zinc blende CdS in #216, selenium substituting for sulfur, dopant-favourable growth limit, (Δμ_Se, Δμ_S) = (0, -0.08) eV with respect to the elements / r2SCAN with HSE06 band edges (remark: not checked against measurements) / formation energy at the VBM for charge state +2: 0.52 eV / formation energy at the VBM for charge state 0: 0.04 eV / formation energy with the Fermi level at midgap: 0.04 eV
ordered Mg0.75Cd0.25Te in #215, bismuth substituting for tellurium, ordered alloy, chemical potentials referenced to the elemental phases / HSE06 hybrid DFT (remark: not checked against measurements) / formation energy at the VBM for charge state -1: 3.88 eV
ordered Ga0.75Al0.25P in #215, tin substituting for gallium, ordered alloy, under the most favorable growth conditions for the defect, Δμ_Sn = 0 eV and Δμ_Ga = -0.94 eV relative to the elemental phases / r2SCAN with HSE06 band edges + a hydrogenic model with r2SCAN's band mass (remark: not checked against measurements) / formation energy at the VBM for charge state 0: 1.44 eV
cristobalite-like GeSe2 in #122, tungsten in an interstitial position, Δμi = 0 for all elements, relative to the elemental phases / HSE06 hybrid DFT (remark: a lower state may be missing; a hybrid suits this metal reservoir poorly; not checked against measurements) / formation energy at the VBM for charge state -1: 4.99 eV / formation energy at the VBM for charge state -2: 6.74 eV / formation energy at the VBM for charge state -3: 8.67 eV / formation energy at the VBM for charge state -4: 10.91 eV
cubic perovskite SrTiO3, barium substituting for titanium, dopant-favourable growth limit, (Δμ_Ba, Δμ_Ti) = (-4.87, -8.87) eV with respect to the elements / r2SCAN with HSE06 band edges (remark: not converged with the cell's size; not checked against measurements) / formation energy at the VBM for charge state 0: 5.65 eV / formation energy at the VBM for charge state -1: 7.35 eV / formation energy at the VBM for charge state -2: 8.60 eV / formation energy with the Fermi level at midgap: 5.27 eV
ZnInGaO4 in R3m, interstitial Al, in the growth that favours it most, with chemical potentials relative to the elements of -3.89 eV for Al / r2SCAN with HSE06 band edges (remark: a lower state may be missing; the guest may have taken a host atom's site; an unsure finite-size correction; not checked against measurements) / formation energy at the VBM for charge state +3: -5.04 eV / formation energy with the Fermi level at midgap: -0.50 eV
ordered Sc0.125Al0.875N in #8, manganese substituting for aluminum, ordered alloy, substitution at a 2a site surrounded by 4 nitrogen atoms on average 1.91 Å away, grown to best favour this substitution, with manganese and aluminum chemical potentials of -0.43 and -2.23 eV referenced to the pure elements / r2SCAN with HSE06 band edges (remark: the host itself is unstable; the chemical potentials are unsure; an unsure finite-size correction; not checked against measurements) / formation energy at the VBM for charge state +3: -1.76 eV
InAl3As4 in P-43m, Zr on Al's site, an ordered alloy, in the growth that favours it most, with chemical potentials relative to the elements of -1.89 eV for Zr and -0.47 eV for Al / r2SCAN with HSE06 band edges + a polaron self-interaction correction (remark: not checked against measurements) / formation energy at the VBM for charge state 0: 2.33 eV
MgZnSe2 in P-4m2, interstitial Ni, an ordered alloy, in the growth that favours it most, with chemical potentials relative to the elements of 0 eV for Ni / r2SCAN+rVV10 with HSE06 band edges (remark: a lower state may be missing; not checked against measurements) / formation energy at the VBM for charge state +2: -0.37 eV / formation energy at the VBM for charge state +1: 0.21 eV / formation energy at the VBM for charge state 0: 1.93 eV / formation energy with the Fermi level at midgap: 1.69 eV
ordered ZnSe0.25S0.75 in #215, carbon substituting for sulfur, ordered alloy, under the most favorable growth conditions for the defect, Δμ_C = 0 eV and Δμ_S = -1.97 eV relative to the elemental phases / r2SCAN with HSE06 band edges (remark: the defect may not keep this charge in a larger cell; an unsure finite-size correction; not checked against measurements) / formation energy at the VBM for charge state +4: 3.56 eV
zircon-type HfSiO4, magnesium substituting for silicon, dopant-favourable growth limit, (Δμ_Mg, Δμ_Si) = (-5.03, -7.1) eV with respect to the elements / r2SCAN with HSE06 band edges (remark: not converged with the cell's size; not checked against measurements) / formation energy at the VBM for charge state -2: 8.43 eV / formation energy with the Fermi level at midgap: 1.19 eV
ferroelectric LiNbO3, gadolinium substituting for lithium, dopant-favourable growth limit, (Δμ_Gd, Δμ_Li) = (-4.79, -1.75) eV with respect to the elements / r2SCAN with HSE06 band edges (remark: the guest's 4f shell is frozen; not checked against measurements) / formation energy at the VBM for charge state +2: -6.47 eV / formation energy with the Fermi level at midgap: -1.44 eV
ordered In0.5Al0.5P in #115, gold in an interstitial position, optimal growth conditions for doping, Au at -0.06 eV on a chemical-potential scale where the pure element is 0 / r2SCAN with HSE06 band edges (remark: a lower state may be missing; not checked against measurements) / formation energy at the VBM for charge state +2: 1.45 eV / formation energy at the VBM for charge state +1: 1.14 eV / formation energy at the VBM for charge state -1: 4.49 eV
GaAl3P4 in P-43m, B on Al's site, an ordered alloy, in the growth that favours it most, with chemical potentials relative to the elements of -0.26 eV for B and -0.79 eV for Al / r2SCAN with HSE06 band edges (remark: not checked against measurements) / formation energy at the VBM for charge state +2: 2.00 eV / formation energy at the VBM for charge state 0: 1.38 eV / formation energy with the Fermi level at midgap: 1.38 eV
ZrSiO4 in I41/amd, interstitial P, with the pure elements as reservoirs / HSE06 hybrid DFT (remark: a lower state may be missing; the guest may have taken a host atom's site; an unsure finite-size correction; not checked against measurements) / formation energy at the VBM for charge state +5: -10.42 eV
GaAlSb2 in P-4m2, interstitial H, an ordered alloy, in the growth that favours it most, with chemical potentials relative to the elements of -0.71 eV for H / r2SCAN+rVV10 with HSE06 band edges (remark: a lower state may be missing; not checked against measurements) / formation energy at the VBM for charge state +1: 1.47 eV / formation energy at the VBM for charge state 0: 2.34 eV / formation energy at the VBM for charge state -1: 2.43 eV / formation energy with the Fermi level at midgap: 1.89 eV